Calculated properties

According to HSE06 on r2SCAN geometries, an O atom (bonded to 1 In, 1 Ga and 2 Zn; 3.67 Å from the defect) at an O vacancy (charge 0; the missing O was bonded to 1 In and 2 Zn; nearest metals Zn at 1.7 Å, Zn at 1.7 Å, In at 2.5 Å, Ga at 3.6 Å and Zn at 3.6 Å) in amorphous InGaZnO$_4$ generated with a cooling rate of 270 K/ps (remark: such values missed their lab check; a learned potential made the glass) has a ¹⁷O C_Q of -1.44 MHz.
According to transition-state theory on optB88-vdW//r2SCAN+rVV10, the reaction O-[C6H15Si]* + MoCl5 → O-MoCl4* + [C6H15Si]Cl at a full inhibitor layer of butyl(dimethylamino)dimethylsilane (bound by SiMe2(nBu)(NMe2) + H* → SiC6H15* + C2H7N; 2.7 per nm²), less one molecule per cell, on amorphous Al$_2$O$_3$ with 7.2 OH/nm² (1.11 nm² surface unit cell, gas-phase pressure of 10 Pa) (remark: not checked against measurements; from a constrained structure, not a true saddle; one patch of a glass that a learned potential made; the reference layer relaxed to a lower form; the slab has a lower form; the true top may be higher; with estimated vibrations) has a log10 of the site-normalised net rate (s⁻¹) at 250 °C, parallel reactions not considered of -8.7, a log10 of the site-normalised net rate (s⁻¹) at 400 °C, parallel reactions not considered of -7.1 and a log10 of the site-normalised net rate (s⁻¹) at 550 °C, parallel reactions not considered of -6.1.